freestanding (111)-oriented Hf₀.₅Zr₀.₅O₂ thin film 5 cation layers thick, cut from the ferroelectric orthorhombic Pca2_1 phase, polar axis [001], Hf planes alternating with Zr planes, NH-for-O substitution at a coverage of 2 per 45 Å² on each surface
functional: r2SCAN+rVV10
remark: not checked against measurements
mean bond length of N bound to 4 cations (inside the film): 2.12 Å
mean Bader charge of N bound to 4 cations (inside the film): -1.66 e

low-density a-SiO₂ with one extra Cu atom, charge state 0, averaged over the lowest-energy site in each cell
functional: r2SCAN
remark: this method missed its lab check; the glass is a bond-switching model
distance from Cu to its nearest neighbor: 1.93 Å